Simulation summary

| Compound | Space group | Case | Functional | Result |
|---|---|---|---|---|
| ScAlO3 | R3m | - | HSEsol | energy of formation -3.5 eV/atom |
| Pb3Ge10Te10S3 | R3 | temperature: 300, mass of: Pb, mass: 72.6 | Boltzmann equation in r2SCAN+rVV10, with Pb's mass set to 72.6 | mean lattice thermal conductivity at 300 K by the Boltzmann equation in r2SCAN, with one element's mass changed 1.07 W/(m K); lattice thermal conductivity in its best direction at 300 K by the Boltzmann equation in r2SCAN, with one element's mass changed 1.23 W/(m K); lattice thermal conductivity in its worst direction at 300 K by the Boltzmann equation in r2SCAN, with one element's mass changed 0.74 W/(m K); ratio of the best direction's lattice thermal conductivity to the worst's at 300 K by the Boltzmann equation in r2SCAN, with one element's mass changed 1.67; mean lattice thermal conductivity with one isotope of each element at 300 K by the Boltzmann equation in r2SCAN, with one element's mass changed 1.07 W/(m K); mean width of the phonons, as a share of their frequency, at 300 K by the Boltzmann equation in r2SCAN, with one element's mass changed 2.76 % |
| cubic Sc₂PdAg | Fm3̄m | - | PBEsol | theoretical band gap 0.0 eV |
| monoclinic Bi₂Ge₂O₇ | P2₁/c | - | r2SCAN | energy of formation -1.6 eV/atom |
| SrCu2O2 | I41/amd | temperature: 300 | Boltzmann equation in r2SCAN+U | mean lattice thermal conductivity at 300 K by the Boltzmann equation in r2SCAN+U 2.84 W/(m K); lattice thermal conductivity in its worst direction at 300 K by the Boltzmann equation in r2SCAN+U 2.75 W/(m K); ratio of the best direction's lattice thermal conductivity to the worst's at 300 K by the Boltzmann equation in r2SCAN+U 1.10; mean width of the phonons, as a share of their frequency, in r2SCAN+U at 300 K 4.7 %; share of the lattice thermal conductivity that is tunnelling between modes in r2SCAN+U at 300 K 11 % |
| Li4Ti3S8 | R-3m | - | r2SCAN, of the electrons alone, at long wavelengths | birefringence 1.866; refractive index 3.923 |
| orthorhombic Ca₂Ta₂O₇ | Imma | - | G0W0@r2SCAN (with r2SCAN's spin-orbit coupling added) | theoretical least direct gap by G0W0 with spin-orbit coupling 5.57 eV; theoretical excess of the least direct gap over the band gap by G0W0 with spin-orbit coupling 0.24 eV |
| tetragonal ZnBeTe₂ | I4̄2d | - | HSEsol | theoretical band gap 2.7 eV |
| cubic CuSeS | P2₁3 | - | r2SCAN+rVV10 | density 5.56 g/cm³; energy above competing phases 33 meV/atom; cohesive energy 3.46 eV/atom; states at Fermi level 0.53 per eV per atom |
| triclinic BeRuNOF₅ | P1̄ | - | optB86b-vdW | net moment 0.0 μB/atom |
| tetragonal ordered Ba₀.₅Ca₀.₅Tl₃(1 1 2) | P4/mmm | - | r2SCAN | surface energy 0.4 J/m2 |
| Y3HfInAlSi4 | Pm | (10-3) surface | r2SCAN | surface energy 1.0 J/m2 |